Task: estimate the PET-OMAD-S (machine-learned potential) result for IrPt2Al2 (P-3m1, No. 164) (at 10 GPa).
Answer: lowest Γ-point phonon frequency excluding acoustic modes (imaginary reported as negative) 133.8 cm^-1

Q: What does PET-OMAD-S (machine-learned potential) give for TiAgCu4 (F-43m)?
A: The lowest Γ-point phonon frequency excluding acoustic modes (imaginary reported as negative) is 85.83 cm^-1.

Task: estimate the PBEsol result for Cd3AsBr3 (Pm, No. 6).
Answer: lowest Γ-point phonon frequency excluding acoustic modes (imaginary reported as negative) 24.47 cm^-1

Task: estimate the PBEsol result for Ca2RuGaN (P4/mmm, No. 123).
Answer: lowest Γ-point phonon frequency excluding acoustic modes (imaginary reported as negative) -37.19 cm^-1

Task: estimate the PET-MAD-S 1.6 (machine-learned potential) result for VWGe2Si2 (C2/m, No. 12).
Answer: lowest Γ-point phonon frequency excluding acoustic modes (imaginary reported as negative) 165.9 cm^-1

Q: What does r2SCAN give for CdZn6S7 (R3m, No. 160)?
A: The lowest Γ-point phonon frequency excluding acoustic modes (imaginary reported as negative) is 31.76 cm^-1, the mean electronic dielectric constant ε∞ is 5.471, the orientationally averaged refractive index in the long-wavelength limit is 2.339 and the ne − no is 0.017.

Q: What does rVV10 give for V2S5 (P2_1/m, No. 11) (+0.5% biaxial strain in the (001) plane)?
A: The lowest Γ-point phonon frequency excluding acoustic modes (imaginary reported as negative) is 60.63 cm^-1.

Q: What does optB88-vdW give for HfPtGa (P63/mmc)?
A: The lowest Γ-point phonon frequency excluding acoustic modes (imaginary reported as negative) is 50.22 cm^-1.

Q: What does GFN1-xTB (tight binding) give for SnGe (P3m1)?
A: The lowest Γ-point phonon frequency excluding acoustic modes (imaginary reported as negative) is 22.08 cm^-1.

Task: estimate the PET-MAD-S 1.6 (machine-learned potential) result for Hg2CdSTe2 (Cm, No. 8).
Answer: lowest Γ-point phonon frequency excluding acoustic modes (imaginary reported as negative) 19.58 cm^-1, isotropic average of the lattice thermal conductivity tensor at 300 K 0.707 W/m-K and orientation-averaged phonon thermal conductivity at 300 K for isotopically pure material 0.708 W/m-K

Task: estimate the PBEsol result for Ag4CuAl5 (P4/mmm, No. 123).
Answer: lowest Γ-point phonon frequency excluding acoustic modes (imaginary reported as negative) 12.55 cm^-1

Task: estimate the r2SCAN result for Tl2HSeBr (P2_1/m, No. 11) (+2.4% biaxial strain in the (001) plane).
Answer: lowest Γ-point phonon frequency excluding acoustic modes (imaginary reported as negative) 13.20 cm^-1, mean electronic dielectric constant ε∞ 5.794 and orientationally averaged refractive index in the long-wavelength limit 2.407